[DFT-HSE06] Nb3V8Al (space group P3m1), tantalum substituting for vanadium (Ta_{V}) (site 2 of 4), sublattice concentration 1/24: electronic density of states near the Fermi level (within about 0.4 eV) = 0.790 states/eV per atom
[DFT-r2SCAN] Ti (titanium) (space group P6/mmm), rhenium at a substitutional site (Re_{Ti}) (11-fold site), sublattice concentration 1/36: electronic density of states near the Fermi level (within about 0.4 eV) = 1.087 states/eV per atom
[mBEEF] NbVNi6 (space group P-6m2): electronic density of states near the Fermi level (within about 0.4 eV) = 0.711 states/eV per atom, mixing energy relative to VNi3 and NbNi3 in the P63/mmc structure = 11.87 meV atom⁻¹
[HSE12s] Ba2CuGa3Ge4 (space group P-4m2), neutral Ge-on-Ga antisite (5-fold site), 30-atom cell: electronic density of states near the Fermi level (within about 0.4 eV) = 0.267 states/eV per atom
[DFT-r2SCAN] In3PSb2 (space group P-3m1): electronic density of states near the Fermi level (within about 0.4 eV) = 0.459 states/eV per atom
[DFT (LDA)] TiS (titanium monosulfide) (space group P-6m2), bromine substituting for sulfur (Br_{S}), sublattice concentration 1/18: electronic density of states near the Fermi level (within about 0.4 eV) = 0.382 states/eV per atom
[DFT-HSE06] TiPt7 (space group C2/m), magnesium substituting for titanium (Mg_{Ti}), sublattice concentration 1/4: electronic density of states near the Fermi level (within about 0.4 eV) = 0.588 states/eV per atom
[DFT-PBEsol] HfTaPd6 (space group P63/mmc), neutral C interstitial, 32-atom cell: electronic density of states near the Fermi level (within about 0.4 eV) = 0.359 states/eV per atom
[mBEEF] Sc4AgAl3 (space group Pmmm): electronic density of states near the Fermi level (within about 0.4 eV) = 0.600 states/eV per atom
[DFT-HSE06] Y2MnIr4Si3 (space group P-4m2), Sc substituting for Y, 1 in 8 (remark: not the ground state; doubtful: the cells may differ in a second way, such as a distortion that only some of them made, so their differences needn't come from the stated change): electronic density of states near the Fermi level (within about 0.4 eV) = 0.310 states/eV per atom, near-EF spin polarization = 5.85 %, total magnetic moment per cell = 17.01 μB, maximum local spin moment = 4.120 μB
[r2SCAN+D3(BJ)-ATM] Nb3Mo5CN7 (space group Pm): electronic density of states near the Fermi level (within about 0.4 eV) = 0.288 states/eV per atom
[DFT (LDA)] BaNbAs (space group P4/nmm), neutral oxygen in an interstitial position (O_{i}), 24 atoms per supercell: electronic density of states near the Fermi level (within about 0.4 eV) = 0.471 states/eV per atom